Calculated properties

Formula & Space group & Case & Functional & Remark & Effective mass of electrons [mₑ] \\
\hline
C6H8N2O2 & P21/c & - & r²SCAN+D4 & doubtful: the cell may not be fully relaxed & 2.65 \\
PbCd3S4 (lead cadmium sulfide) & Pm & - & GGA-PBEsol & - & 0.27 \\
TiBi2RuO6 (titanium bismuth ruthenium oxide) & R3 & - & rev-vdW-DF2+U & - & 0.27 \\
Br2 I2 Sn1 & C2/c & external pressure of 1.5 GPa & rev-vdW-DF2 & doubtful & 1.32 \\